- Cs<sub>2</sub>SiF<sub>6</sub> (cesium fluorosilicate) (space group Fm-3m, no. 225): HSE06 calculated band gap 9.07 eV
- BaThN<sub>2</sub> (space group P6<sub>3</sub>/mmc, no. 194): HSE06 calculated band gap 1.23 eV
- SnIr<sub>2</sub>Se<sub>3</sub> (space group P2<sub>1</sub>, no. 4): HSE06 calculated band gap 0.00 eV
- Ba3Br5F (space group Amm2): HSE06 calculated band gap 5.05 eV
- CsKSnClF<sub>3</sub> (space group Pnma, no. 62): HSE06 calculated band gap 3.58 eV
- NaLi3Hg2 (space group P6/mmm): r²SCAN calculated band gap 0.00 eV
- Zn<sub>2</sub>In(BO<sub>3</sub>)I<sub>2</sub> (space group R3, no. 146): HSE06 calculated band gap 3.61 eV
- AgF6GaTl2 (space group Fm-3m, #225): r²SCAN calculated band gap 3.24 eV
- RbAlSe<sub>2</sub> (space group I-42d, no. 122): GW (G0W0 from r²SCAN) calculated band gap 4.52 eV
- B2 CoAl (space group Pm-3m): PBEsol calculated band gap 0.00 eV [measured: band gap 0 eV (metallic, no gap)]
- SrY3Pd4 (space group Im-3m): PBEsol calculated band gap 0.00 eV
- Y<sub>2</sub>CdH<sub>2</sub> (space group I4/mmm, no. 139): LDA calculated band gap 0.00 eV